Computed values

At the r²SCAN level, ordered Sc₀.₂₅In₀.₁₂₅Al₀.₆₂₅N [Pm] shows a unit-cell parameter a of 5.087 Å, a b-axis length of 3.251 Å and a unit-cell edge length c of 11.48 Å.
According to r²SCAN, Ba₂CuZn [Amm2] has a unit-cell parameter a of 4.625 Å, a b-axis length of 4.781 Å, a unit-cell edge length c of 12.38 Å, a density of 4.895 g/cm^3, a mean NN distance of 2.949 Å and a minimum distance between any two atoms of 2.578 Å.